Simulation summary

1. Zr4NS(100) surface (space group I41md, #109), 7.9-Å-thick slab: DFT-r2SCAN density of states within about 0.2 eV of the Fermi level 0.847 states/eV per atom
2. Ba3MgAg3 (space group P-1, #2), neutral V(Ba) (7-fold site), 28-site supercell: r2SCAN+SOC density of states within about 0.4 eV of the Fermi level 0.666 states/eV per atom
3. BaMgZn2Ga2 (space group P-3m1, #164): DFT-r2SCAN density of states within about 0.2 eV of the Fermi level 0.420 states/eV per atom
4. Ag3Te(10-11) surface (space group P63/mmc, #194), 10.6-Å-thick slab: DFT-PBEsol surface energy 0.28 J/m²